Relaxed structures from a DFT study of interstitial Li at the Si core of the basal 30° Shockley partial in SiC (P63mc)

They can include metastable forms and reference structures, such as a clean host or a free molecule. Learned potentials proposed many of the starting structures, and made any amorphous part.

The defect in the perfect supercell (C448LiSi448, charge +1), relaxed in r2SCAN:
897
Lattice="18.6574 -20.1532 -1.5388 18.6574 20.1532 1.5388 0 0 12.3107" pbc="T T T"
Si 17.761 -17.631 0.01
C 17.769 -15.74 0
Si 15.988 -15.112 0.001
Si 21.331 -15.099 0.011
C 15.992 -13.226 0
C 21.324 -13.22 0.002
Si 14.213 -12.594 0
Si 19.546 -12.59 0.002
Si 24.879 -12.593 0.001
C 14.215 -10.701 0
C 19.546 -10.699 0
C 24.877 -10.701 0
Si 10.66 -10.078 0
Si 15.991 -10.075 0.001
Si 21.323 -10.074 0.001
Si 26.655 -10.077 0
C 10.661 -8.189 0
C 15.992 -8.188 0
C 21.323 -8.188 0
C 26.653 -8.189 0
Si 7.109 -7.561 0
Si 12.438 -7.558 0
Si 17.768 -7.556 0
Si 23.1 -7.556 0
Si 28.43 -7.558 0
C 7.109 -5.665 0
C 12.439 -5.663 0
C 17.769 -5.663 0
C 23.099 -5.663 0
C 28.43 -5.664 0
Si 5.334 -5.046 0.001
Si 10.663 -5.04 0
Si 15.992 -5.039 0
Si 21.323 -5.038 0
Si 26.652 -5.039 0
Si 31.982 -5.042 0
C 5.335 -3.155 0.001
C 10.662 -3.151 0
C 15.992 -3.151 0
C 21.323 -3.151 0
C 26.653 -3.151 0
C 31.982 -3.152 0.001
Si 3.562 -2.536 0.006
Si 8.888 -2.521 0.001
Si 14.216 -2.52 0
Si 19.546 -2.519 0
Si 24.875 -2.52 0
Si 30.203 -2.521 0
C 3.569 -0.636 0.013
C 8.886 -0.626 0.001
C 14.216 -0.625 0
C 19.546 -0.625 0
C 24.876 -0.625 0
C 30.205 -0.626 0
C 35.519 -0.636 0.006
Si 5.348 -0.004 0.006
Si 10.665 -0.002 0
Si 15.993 -0.001 0
Si 21.322 -0.001 0
Si 26.651 -0.001 0
Si 31.977 -0.002 0.002
C 18.659 -18.267 1.539
Si 20.436 -17.63 1.55
C 15.103 -15.74 1.539
C 20.435 -15.738 1.54
Si 18.658 -15.111 1.541
C 13.326 -13.227 1.539
C 18.657 -13.226 1.539
C 23.989 -13.226 1.539
Si 16.879 -12.593 1.54
Si 22.215 -12.589 1.541
C 11.55 -10.702 1.539
C 16.88 -10.701 1.539
C 22.212 -10.698 1.54
Si 13.326 -10.077 1.539
Si 18.657 -10.074 1.54
Si 23.99 -10.075 1.539
C 7.996 -8.19 1.539
C 13.327 -8.189 1.539
C 18.657 -8.188 1.539
C 23.988 -8.188 1.539
C 29.319 -8.189 1.539
Si 9.773 -7.559 1.539
Si 15.103 -7.557 1.539
Si 20.434 -7.556 1.539
Si 25.765 -7.557 1.539
C 9.774 -5.664 1.539
C 15.104 -5.663 1.539
C 20.434 -5.663 1.539
C 25.765 -5.663 1.539
C 31.095 -5.664 1.539
Si 7.998 -5.042 1.539
Si 13.327 -5.039 1.539
Si 18.657 -5.038 1.539
Si 23.988 -5.039 1.539
Si 29.317 -5.041 1.539
C 7.998 -3.152 1.539
C 13.327 -3.151 1.539
C 18.657 -3.151 1.539
C 23.988 -3.151 1.539
C 29.318 -3.151 1.539
Si 6.224 -2.524 1.541
Si 11.552 -2.52 1.539
Si 16.881 -2.52 1.539
Si 22.21 -2.519 1.539
Si 27.54 -2.52 1.539
Si 32.867 -2.523 1.54
C 6.225 -0.627 1.542
C 11.551 -0.625 1.539
C 16.881 -0.625 1.539
C 22.211 -0.625 1.539
C 27.54 -0.625 1.539
C 32.866 -0.627 1.541
Si 2.671 -0.005 1.545
Si 8.003 -0.002 1.54
Si 13.329 -0.001 1.539
Si 18.658 -0.001 1.539
Si 23.987 -0.001 1.539
Si 29.315 -0.001 1.54
Si 34.635 -0.004 1.548
C 7.998 1.887 1.539
C 13.327 1.887 1.539
C 18.657 1.887 1.539
C 23.987 1.887 1.539
C 29.316 1.887 1.54
C 34.647 1.886 1.538
Si 4.457 2.523 1.547
Si 9.777 2.519 1.539
Si 15.105 2.518 1.539
Si 20.434 2.518 1.539
Si 25.763 2.518 1.539
Si 31.089 2.52 1.541
C 4.444 4.415 1.54
C 9.774 4.413 1.539
C 15.104 4.413 1.539
C 20.434 4.413 1.539
C 25.764 4.413 1.539
C 31.094 4.414 1.54
Si 8 5.039 1.54
Si 13.328 5.037 1.539
Si 18.657 5.036 1.539
Si 23.987 5.036 1.539
Si 29.315 5.038 1.539
C 7.997 6.926 1.539
C 13.327 6.925 1.539
C 18.657 6.925 1.539
C 23.988 6.925 1.539
C 29.318 6.926 1.539
Si 11.551 7.557 1.539
Si 16.881 7.555 1.539
Si 22.211 7.555 1.539
Si 27.54 7.557 1.539
C 11.55 9.451 1.539
C 16.881 9.451 1.539
C 22.211 9.451 1.539
C 27.542 9.451 1.539
Si 13.327 10.074 1.539
Si 18.657 10.072 1.539
Si 23.988 10.073 1.539
C 13.326 11.963 1.539
C 18.657 11.963 1.539
C 23.988 11.963 1.539
Si 15.102 12.591 1.539
Si 20.434 12.591 1.539
C 15.102 14.488 1.54
C 20.434 14.489 1.539
Si 18.656 15.106 1.54
C 18.656 17.003 1.54
Si 16.87 17.618 1.541
C 0.893 -0.636 1.556
C 2.677 1.887 1.555
Si 18.622 20.098 1.598
Si 17.765 -17.632 3.078
C 17.769 -15.74 3.078
Si 15.99 -15.113 3.078
Si 21.327 -15.11 3.078
C 15.992 -13.227 3.078
C 21.324 -13.225 3.078
Si 14.213 -12.594 3.078
Si 19.547 -12.592 3.078
Si 24.88 -12.593 3.078
C 14.215 -10.701 3.078
C 19.546 -10.7 3.078
C 24.877 -10.7 3.078
Si 10.661 -10.078 3.078
Si 15.991 -10.076 3.078
Si 21.323 -10.073 3.078
Si 26.655 -10.076 3.078
C 10.661 -8.189 3.078
C 15.992 -8.189 3.078
C 21.323 -8.187 3.078
C 26.654 -8.189 3.078
Si 7.108 -7.56 3.078
Si 12.438 -7.558 3.078
Si 17.768 -7.556 3.078
Si 23.1 -7.556 3.078
Si 28.43 -7.558 3.078
C 7.108 -5.664 3.078
C 12.439 -5.664 3.078
C 17.769 -5.663 3.078
C 23.099 -5.663 3.078
C 28.43 -5.664 3.078
Si 5.333 -5.043 3.078
Si 10.663 -5.04 3.078
Si 15.992 -5.039 3.078
Si 21.323 -5.038 3.078
Si 26.652 -5.039 3.078
Si 31.982 -5.042 3.078
C 5.332 -3.152 3.078
C 10.663 -3.151 3.078
C 15.992 -3.151 3.078
C 21.323 -3.151 3.078
C 26.653 -3.151 3.078
C 31.982 -3.152 3.079
Si 3.558 -2.525 3.08
Si 8.888 -2.521 3.078
Si 14.216 -2.52 3.078
Si 19.546 -2.519 3.078
Si 24.875 -2.52 3.078
Si 30.204 -2.521 3.078
C 3.556 -0.626 3.079
C 8.887 -0.626 3.079
C 14.216 -0.625 3.078
C 19.546 -0.625 3.078
C 24.876 -0.625 3.078
C 30.204 -0.625 3.078
C 35.536 -0.627 3.079
Si 5.337 -0.002 3.079
Si 10.665 -0.002 3.078
Si 15.993 -0.001 3.078
Si 21.322 -0.001 3.078
Si 26.651 -0.001 3.078
Si 31.977 -0.002 3.08
C 5.336 1.887 3.08
C 10.663 1.887 3.078
C 15.992 1.887 3.078
C 21.322 1.887 3.078
C 26.652 1.887 3.078
C 31.982 1.887 3.078
Si 7.115 2.52 3.079
Si 12.441 2.519 3.078
Si 17.769 2.518 3.078
Si 23.099 2.518 3.078
Si 28.427 2.519 3.078
Si 33.755 2.52 3.08
C 7.109 4.414 3.078
C 12.439 4.413 3.078
C 17.769 4.413 3.078
C 23.099 4.413 3.078
C 28.429 4.413 3.078
Si 5.336 5.041 3.08
Si 10.664 5.038 3.078
Si 15.993 5.036 3.078
Si 21.322 5.036 3.078
Si 26.651 5.037 3.078
Si 31.981 5.039 3.078
C 10.662 6.926 3.078
C 15.992 6.925 3.078
C 21.323 6.925 3.078
C 26.653 6.926 3.078
Si 8.887 7.558 3.078
Si 14.216 7.556 3.078
Si 19.546 7.555 3.078
Si 24.875 7.556 3.078
Si 30.205 7.558 3.078
C 8.885 9.452 3.078
C 14.215 9.451 3.078
C 19.546 9.451 3.078
C 24.876 9.451 3.078
Si 10.662 10.075 3.078
Si 15.992 10.073 3.078
Si 21.323 10.073 3.078
Si 26.653 10.074 3.078
C 15.992 11.963 3.078
C 21.323 11.963 3.078
Si 12.438 12.594 3.078
Si 17.768 12.591 3.078
Si 23.1 12.591 3.078
C 17.768 14.488 3.078
C 23.101 14.488 3.078
Si 15.989 15.107 3.079
Si 21.324 15.105 3.079
C 15.989 16.998 3.08
C 21.324 16.997 3.08
Si 19.548 17.617 3.086
C 18.659 -18.267 4.617
Si 20.436 -17.63 4.606
C 15.103 -15.74 4.617
C 20.435 -15.737 4.616
Si 18.657 -15.111 4.615
C 13.326 -13.227 4.617
C 18.657 -13.226 4.617
C 23.989 -13.226 4.616
Si 16.879 -12.593 4.616
Si 22.215 -12.589 4.615
C 11.55 -10.702 4.617
C 16.88 -10.701 4.617
C 22.212 -10.698 4.616
Si 13.326 -10.077 4.617
Si 18.657 -10.074 4.616
Si 23.99 -10.075 4.617
C 7.996 -8.19 4.617
C 13.327 -8.189 4.617
C 18.657 -8.188 4.617
C 23.988 -8.188 4.617
C 29.318 -8.189 4.617
Si 9.773 -7.559 4.617
Si 15.103 -7.557 4.617
Si 20.434 -7.556 4.617
Si 25.765 -7.557 4.617
C 9.773 -5.664 4.617
C 15.104 -5.663 4.617
C 20.434 -5.663 4.617
C 25.765 -5.663 4.617
C 31.094 -5.664 4.617
Si 7.998 -5.041 4.617
Si 13.327 -5.039 4.617
Si 18.657 -5.038 4.617
Si 23.988 -5.039 4.617
Si 29.317 -5.041 4.617
C 7.997 -3.151 4.617
C 13.327 -3.151 4.617
C 18.657 -3.151 4.617
C 23.988 -3.151 4.617
C 29.317 -3.151 4.617
Si 6.223 -2.522 4.617
Si 11.552 -2.52 4.617
Si 16.881 -2.519 4.617
Si 22.21 -2.519 4.617
Si 27.54 -2.52 4.617
Si 32.869 -2.522 4.617
C 0.89 -0.628 4.617
C 6.222 -0.626 4.617
C 11.552 -0.625 4.617
C 16.881 -0.625 4.617
C 22.211 -0.625 4.617
C 27.54 -0.625 4.617
C 32.87 -0.626 4.617
Si 2.668 -0.003 4.617
Si 8.001 -0.002 4.617
Si 13.329 -0.001 4.617
Si 18.658 -0.001 4.617
Si 23.987 -0.001 4.617
Si 29.314 -0.001 4.617
Si 34.643 -0.003 4.617
C 2.669 1.886 4.617
C 8 1.887 4.617
C 13.327 1.887 4.617
C 18.657 1.887 4.617
C 23.987 1.887 4.617
C 29.317 1.887 4.617
C 34.648 1.887 4.617
Si 4.448 2.521 4.617
Si 9.778 2.519 4.617
Si 15.105 2.518 4.617
Si 20.434 2.518 4.617
Si 25.763 2.518 4.617
Si 31.091 2.52 4.617
C 4.444 4.414 4.617
C 9.774 4.413 4.617
C 15.104 4.413 4.617
C 20.434 4.413 4.617
C 25.764 4.413 4.617
C 31.095 4.414 4.617
Si 8 5.039 4.617
Si 13.328 5.037 4.617
Si 18.657 5.036 4.617
Si 23.987 5.037 4.617
Si 29.316 5.038 4.617
C 7.997 6.926 4.617
C 13.327 6.925 4.617
C 18.657 6.925 4.617
C 23.988 6.925 4.617
C 29.318 6.926 4.617
Si 11.551 7.557 4.617
Si 16.881 7.555 4.617
Si 22.211 7.555 4.617
Si 27.54 7.557 4.617
C 11.55 9.451 4.617
C 16.88 9.45 4.617
C 22.211 9.451 4.617
C 27.542 9.451 4.617
Si 13.327 10.074 4.617
Si 18.657 10.072 4.617
Si 23.988 10.073 4.617
C 13.326 11.963 4.617
C 18.657 11.963 4.617
C 23.988 11.963 4.617
Si 15.102 12.592 4.617
Si 20.434 12.591 4.617
C 15.102 14.488 4.617
C 20.434 14.488 4.617
Si 18.656 15.106 4.618
C 18.655 16.997 4.619
Si 16.878 17.628 4.618
Si 18.653 20.149 4.628
Si 17.761 -17.631 6.146
Si 21.331 -15.099 6.145
C 17.769 -15.74 6.156
Si 15.987 -15.112 6.154
C 15.992 -13.226 6.155
C 21.324 -13.22 6.153
Si 14.213 -12.594 6.155
Si 19.546 -12.589 6.153
Si 24.879 -12.593 6.155
C 14.215 -10.701 6.156
C 19.546 -10.699 6.155
C 24.877 -10.701 6.156
Si 10.66 -10.078 6.155
Si 15.991 -10.075 6.155
Si 21.323 -10.074 6.155
Si 26.655 -10.077 6.156
C 10.661 -8.189 6.155
C 15.992 -8.188 6.155
C 21.323 -8.188 6.155
C 26.653 -8.189 6.156
Si 7.108 -7.56 6.155
Si 12.438 -7.558 6.155
Si 17.768 -7.556 6.155
Si 23.1 -7.556 6.155
Si 28.43 -7.558 6.155
C 7.108 -5.664 6.155
C 12.439 -5.663 6.155
C 17.769 -5.663 6.155
C 23.1 -5.663 6.156
C 28.43 -5.664 6.156
Si 5.333 -5.043 6.155
Si 10.663 -5.04 6.155
Si 15.992 -5.039 6.155
Si 21.323 -5.038 6.155
Si 26.652 -5.039 6.155
Si 31.982 -5.042 6.155
C 5.332 -3.152 6.155
C 10.663 -3.151 6.155
C 15.992 -3.151 6.155
C 21.323 -3.151 6.155
C 26.653 -3.151 6.155
C 31.982 -3.152 6.155
Si 3.558 -2.524 6.154
Si 8.888 -2.521 6.155
Si 14.216 -2.52 6.155
Si 19.546 -2.519 6.155
Si 24.875 -2.52 6.155
Si 30.204 -2.521 6.155
C 3.556 -0.626 6.155
C 8.887 -0.626 6.155
C 14.216 -0.625 6.156
C 19.546 -0.625 6.155
C 24.876 -0.625 6.155
C 30.204 -0.626 6.155
C 35.536 -0.627 6.155
Si 5.337 -0.002 6.154
Si 10.665 -0.001 6.155
Si 15.993 -0.001 6.155
Si 21.322 -0.001 6.155
Si 26.651 -0.001 6.155
Si 31.977 -0.002 6.154
C 5.336 1.887 6.153
C 10.663 1.887 6.156
C 15.992 1.887 6.155
C 21.322 1.887 6.155
C 26.652 1.887 6.155
C 31.982 1.887 6.155
Si 7.115 2.52 6.154
Si 12.441 2.519 6.156
Si 17.769 2.518 6.156
Si 23.099 2.518 6.155
Si 28.427 2.519 6.155
Si 33.755 2.52 6.154
C 7.109 4.414 6.155
C 12.439 4.413 6.156
C 17.769 4.413 6.156
C 23.099 4.413 6.155
C 28.429 4.413 6.155
Si 5.336 5.041 6.154
Si 10.664 5.037 6.155
Si 15.993 5.036 6.156
Si 21.322 5.036 6.155
Si 26.651 5.037 6.155
Si 31.98 5.039 6.155
C 10.662 6.926 6.156
C 15.992 6.925 6.156
C 21.323 6.925 6.155
C 26.653 6.926 6.155
Si 8.887 7.558 6.156
Si 14.216 7.556 6.155
Si 19.546 7.555 6.155
Si 24.875 7.556 6.155
Si 30.205 7.558 6.155
C 8.885 9.452 6.156
C 14.215 9.451 6.155
C 19.546 9.451 6.155
C 24.877 9.451 6.155
Si 10.662 10.075 6.156
Si 15.992 10.072 6.156
Si 21.323 10.072 6.155
Si 26.653 10.074 6.155
C 15.991 11.962 6.155
C 21.323 11.963 6.156
Si 12.437 12.593 6.156
Si 17.768 12.59 6.155
Si 23.1 12.592 6.156
C 17.767 14.486 6.156
C 23.1 14.489 6.156
Si 15.99 15.109 6.155
Si 21.324 15.109 6.156
C 15.99 17 6.156
C 21.323 17.001 6.156
Si 19.546 17.627 6.156
Si 20.469 -17.584 7.635
C 18.655 -18.266 7.691
C 15.101 -15.738 7.694
C 20.438 -15.719 7.689
Si 18.653 -15.102 7.688
C 13.325 -13.226 7.694
C 18.657 -13.222 7.694
C 23.988 -13.226 7.695
Si 16.878 -12.59 7.693
Si 22.214 -12.59 7.693
C 11.549 -10.701 7.694
C 16.88 -10.699 7.694
C 22.212 -10.699 7.694
Si 13.325 -10.076 7.694
Si 18.657 -10.074 7.694
Si 23.99 -10.075 7.694
C 7.996 -8.19 7.694
C 13.326 -8.189 7.694
C 18.657 -8.188 7.694
C 23.988 -8.188 7.694
C 29.318 -8.189 7.694
Si 9.773 -7.559 7.694
Si 15.103 -7.557 7.694
Si 20.434 -7.556 7.694
Si 25.765 -7.557 7.694
C 9.774 -5.664 7.694
C 15.104 -5.663 7.694
C 20.434 -5.663 7.694
C 25.765 -5.663 7.694
C 31.095 -5.664 7.694
Si 7.998 -5.042 7.694
Si 13.327 -5.039 7.694
Si 18.657 -5.038 7.694
Si 23.988 -5.039 7.694
Si 29.317 -5.041 7.694
C 7.998 -3.152 7.694
C 13.327 -3.151 7.694
C 18.657 -3.151 7.694
C 23.988 -3.151 7.694
C 29.318 -3.151 7.694
Si 6.224 -2.524 7.693
Si 11.552 -2.52 7.694
Si 16.881 -2.52 7.694
Si 22.211 -2.519 7.694
Si 27.54 -2.52 7.694
Si 32.867 -2.523 7.693
C 0.893 -0.636 7.678
C 6.225 -0.627 7.691
C 11.551 -0.625 7.694
C 16.881 -0.625 7.694
C 22.211 -0.625 7.694
C 27.54 -0.625 7.694
C 32.866 -0.627 7.693
Si 2.671 -0.005 7.689
Si 8.003 -0.002 7.693
Si 13.329 -0.001 7.694
Si 18.658 -0.001 7.694
Si 23.987 -0.001 7.694
Si 29.315 -0.001 7.694
Si 34.635 -0.004 7.685
C 2.677 1.887 7.678
C 7.998 1.887 7.694
C 13.327 1.887 7.694
C 18.657 1.887 7.694
C 23.987 1.887 7.694
C 29.316 1.887 7.694
C 34.647 1.886 7.696
Si 4.457 2.523 7.687
Si 9.777 2.519 7.694
Si 15.105 2.518 7.694
Si 20.434 2.518 7.694
Si 25.763 2.519 7.694
Si 31.089 2.52 7.692
C 4.444 4.415 7.693
C 9.774 4.413 7.694
C 15.104 4.413 7.694
C 20.434 4.413 7.694
C 25.764 4.413 7.694
C 31.094 4.414 7.694
Si 8 5.039 7.694
Si 13.328 5.037 7.694
Si 18.657 5.036 7.694
Si 23.987 5.037 7.694
Si 29.315 5.038 7.694
C 7.997 6.926 7.694
C 13.327 6.925 7.694
C 18.657 6.925 7.694
C 23.988 6.925 7.694
C 29.318 6.926 7.694
Si 11.551 7.557 7.694
Si 16.881 7.555 7.694
Si 22.211 7.555 7.694
Si 27.54 7.557 7.694
C 11.55 9.451 7.694
C 16.88 9.451 7.694
C 22.211 9.451 7.694
C 27.542 9.451 7.694
Si 13.327 10.074 7.694
Si 18.657 10.072 7.694
Si 23.988 10.073 7.694
C 13.326 11.963 7.694
C 18.657 11.963 7.694
C 23.988 11.963 7.694
Si 15.102 12.592 7.694
Si 20.434 12.591 7.694
C 15.102 14.488 7.694
C 20.434 14.488 7.694
Si 18.656 15.106 7.693
C 18.655 16.997 7.692
Si 16.878 17.628 7.693
Si 18.653 20.149 7.683
Li 19.545 -18.895 9.234
Si 17.698 -17.584 9.233
C 17.762 -15.72 9.233
Si 15.977 -15.1 9.233
Si 21.331 -15.102 9.233
C 15.989 -13.22 9.233
C 21.324 -13.222 9.233
Si 14.21 -12.591 9.233
Si 19.546 -12.589 9.233
Si 24.879 -12.593 9.233
C 14.214 -10.699 9.233
C 19.546 -10.699 9.233
C 24.877 -10.701 9.233
Si 10.661 -10.077 9.233
Si 15.99 -10.074 9.233
Si 21.323 -10.074 9.233
Si 26.655 -10.077 9.233
C 10.661 -8.189 9.233
C 15.992 -8.188 9.233
C 21.323 -8.188 9.233
C 26.653 -8.189 9.233
Si 7.109 -7.561 9.233
Si 12.438 -7.558 9.233
Si 17.768 -7.556 9.233
Si 23.1 -7.556 9.233
Si 28.43 -7.558 9.233
C 7.109 -5.665 9.233
C 12.439 -5.663 9.233
C 17.769 -5.663 9.233
C 23.1 -5.663 9.233
C 28.43 -5.664 9.233
Si 5.334 -5.046 9.233
Si 10.663 -5.04 9.233
Si 15.992 -5.039 9.233
Si 21.323 -5.038 9.233
Si 26.652 -5.039 9.233
Si 31.982 -5.042 9.233
C 5.335 -3.155 9.233
C 10.662 -3.151 9.233
C 15.992 -3.151 9.233
C 21.323 -3.151 9.233
C 26.653 -3.151 9.233
C 31.982 -3.152 9.233
Si 3.562 -2.536 9.227
Si 8.888 -2.521 9.233
Si 14.216 -2.52 9.233
Si 19.546 -2.519 9.233
Si 24.875 -2.52 9.233
Si 30.203 -2.521 9.233
C 3.569 -0.636 9.221
C 8.886 -0.626 9.233
C 14.216 -0.625 9.233
C 19.546 -0.625 9.233
C 24.876 -0.625 9.233
C 30.205 -0.626 9.233
C 35.519 -0.636 9.228
Si 5.348 -0.004 9.228
Si 10.665 -0.002 9.233
Si 15.993 -0.001 9.233
Si 21.322 -0.001 9.233
Si 26.651 -0.001 9.233
Si 31.977 -0.002 9.232
C 5.331 1.886 9.232
C 10.662 1.887 9.233
C 15.992 1.887 9.233
C 21.322 1.887 9.233
C 26.652 1.887 9.233
C 31.978 1.887 9.232
Si 7.114 2.52 9.233
Si 12.441 2.519 9.233
Si 17.769 2.518 9.233
Si 23.099 2.518 9.233
Si 28.427 2.519 9.233
Si 33.744 2.523 9.227
C 7.108 4.413 9.233
C 12.439 4.413 9.233
C 17.769 4.413 9.233
C 23.099 4.413 9.233
C 28.429 4.413 9.233
Si 5.336 5.041 9.232
Si 10.664 5.038 9.233
Si 15.993 5.036 9.233
Si 21.322 5.036 9.233
Si 26.651 5.037 9.233
Si 31.978 5.04 9.233
C 10.662 6.926 9.233
C 15.992 6.925 9.233
C 21.323 6.925 9.233
C 26.653 6.926 9.233
Si 8.886 7.558 9.233
Si 14.216 7.556 9.233
Si 19.546 7.555 9.233
Si 24.875 7.556 9.233
Si 30.204 7.558 9.233
C 8.885 9.452 9.233
C 14.215 9.451 9.233
C 19.546 9.451 9.233
C 24.876 9.451 9.233
Si 10.662 10.075 9.233
Si 15.992 10.073 9.233
Si 21.323 10.073 9.233
Si 26.653 10.074 9.233
C 15.992 11.963 9.233
C 21.323 11.963 9.233
Si 12.438 12.594 9.233
Si 17.768 12.591 9.233
Si 23.101 12.591 9.233
C 17.768 14.488 9.233
C 23.101 14.488 9.233
Si 15.989 15.107 9.232
Si 21.324 15.105 9.232
C 15.989 16.998 9.231
C 21.324 16.998 9.231
Si 19.548 17.617 9.226
Si 18.622 20.098 10.713
C 18.655 -18.266 10.775
Si 20.47 -17.584 10.831
C 15.101 -15.738 10.772
C 20.438 -15.719 10.778
Si 18.653 -15.102 10.778
C 13.325 -13.226 10.772
C 18.657 -13.222 10.773
C 23.988 -13.226 10.772
Si 16.878 -12.59 10.773
Si 22.214 -12.59 10.773
C 11.549 -10.701 10.772
C 16.88 -10.699 10.772
C 22.212 -10.699 10.772
Si 13.325 -10.076 10.772
Si 18.657 -10.074 10.772
Si 23.99 -10.075 10.772
C 7.996 -8.19 10.772
C 13.326 -8.189 10.772
C 18.657 -8.188 10.772
C 23.988 -8.188 10.772
C 29.319 -8.189 10.772
Si 9.773 -7.559 10.772
Si 15.103 -7.557 10.772
Si 20.434 -7.556 10.772
Si 25.765 -7.557 10.772
C 9.774 -5.664 10.772
C 15.104 -5.663 10.772
C 20.434 -5.663 10.772
C 25.765 -5.663 10.772
C 31.095 -5.664 10.772
Si 7.998 -5.042 10.772
Si 13.327 -5.039 10.772
Si 18.657 -5.038 10.772
Si 23.988 -5.039 10.772
Si 29.317 -5.041 10.772
C 7.998 -3.152 10.772
C 13.327 -3.151 10.772
C 18.657 -3.151 10.772
C 23.988 -3.151 10.772
C 29.318 -3.151 10.772
Si 6.224 -2.524 10.772
Si 11.552 -2.52 10.772
Si 16.881 -2.519 10.772
Si 22.211 -2.519 10.772
Si 27.539 -2.52 10.772
Si 32.866 -2.524 10.772
C 0.889 -0.631 10.772
C 6.222 -0.627 10.772
C 11.551 -0.625 10.772
C 16.881 -0.625 10.772
C 22.211 -0.625 10.772
C 27.54 -0.625 10.772
C 32.869 -0.626 10.772
Si 2.735 -0.055 10.772
Si 8.003 -0.002 10.772
Si 13.329 -0.001 10.772
Si 18.658 -0.001 10.772
Si 23.987 -0.001 10.772
Si 29.315 -0.001 10.772
Si 34.638 -0.005 10.772
C 2.669 1.887 10.772
C 7.997 1.887 10.772
C 13.327 1.887 10.772
C 18.657 1.887 10.772
C 23.987 1.887 10.772
C 29.316 1.887 10.772
C 34.628 1.887 10.772
Si 4.457 2.522 10.772
Si 9.777 2.519 10.772
Si 15.105 2.518 10.772
Si 20.434 2.518 10.772
Si 25.763 2.518 10.772
Si 31.089 2.52 10.772
C 4.442 4.412 10.772
C 9.773 4.413 10.772
C 15.104 4.413 10.772
C 20.434 4.413 10.772
C 25.764 4.413 10.772
C 31.094 4.414 10.772
Si 7.999 5.039 10.772
Si 13.328 5.037 10.772
Si 18.657 5.036 10.772
Si 23.987 5.037 10.772
Si 29.315 5.038 10.772
C 7.996 6.926 10.772
C 13.327 6.925 10.772
C 18.657 6.925 10.772
C 23.988 6.925 10.772
C 29.318 6.926 10.772
Si 11.551 7.557 10.772
Si 16.881 7.555 10.772
Si 22.211 7.555 10.772
Si 27.54 7.557 10.772
C 11.55 9.451 10.772
C 16.881 9.451 10.772
C 22.211 9.451 10.772
C 27.542 9.451 10.772
Si 13.327 10.074 10.772
Si 18.657 10.072 10.772
Si 23.988 10.073 10.772
C 13.326 11.963 10.772
C 18.657 11.963 10.772
C 23.988 11.963 10.772
Si 15.102 12.591 10.772
Si 20.434 12.591 10.772
C 15.102 14.488 10.772
C 20.434 14.489 10.772
Si 18.657 15.106 10.771
C 18.656 17.003 10.771
Si 16.87 17.617 10.77
C 5.331 1.886 12.312
C 10.662 1.887 12.311
C 15.992 1.887 12.311
C 21.322 1.887 12.311
C 26.652 1.887 12.311
C 31.978 1.887 12.312
Si 7.114 2.52 12.311
Si 12.441 2.519 12.311
Si 17.769 2.518 12.311
Si 23.099 2.518 12.311
Si 28.427 2.519 12.311
Si 33.744 2.523 12.317
C 7.108 4.413 12.311
C 12.439 4.413 12.311
C 17.769 4.413 12.311
C 23.099 4.413 12.311
C 28.429 4.413 12.311
Si 5.336 5.041 12.312
Si 10.664 5.038 12.311
Si 15.993 5.036 12.311
Si 21.322 5.036 12.311
Si 26.651 5.037 12.311
Si 31.978 5.04 12.311
C 10.662 6.926 12.311
C 15.992 6.925 12.311
C 21.323 6.925 12.311
C 26.653 6.926 12.311
Si 8.886 7.558 12.311
Si 14.216 7.556 12.311
Si 19.546 7.555 12.311
Si 24.875 7.556 12.311
Si 30.204 7.558 12.311
C 8.885 9.452 12.311
C 14.215 9.451 12.311
C 19.546 9.451 12.311
C 24.877 9.451 12.311
Si 10.662 10.075 12.311
Si 15.992 10.073 12.311
Si 21.323 10.073 12.311
Si 26.653 10.074 12.311
C 15.992 11.963 12.311
C 21.323 11.963 12.311
Si 12.438 12.594 12.311
Si 17.768 12.591 12.311
Si 23.1 12.591 12.311
C 17.768 14.489 12.311
C 23.1 14.489 12.311
Si 15.989 15.106 12.311
Si 21.324 15.107 12.311
C 15.988 16.998 12.311
C 21.324 17.003 12.311
Si 19.546 17.617 12.311
